First-principles data

Within PBEsol, La3Pd(110) surface (Cmcm) (thickness t = 3.7 Å) is found to have a surface formation energy of 1.01 J/m^2.
Within HISS, MgRuGa(100) surface (Amm2) (thickness t = 10.5 Å) (remark: doubtful: it includes the strain energy of another functional's geometry) is found to have a surface formation energy of 1.46 J/m^2.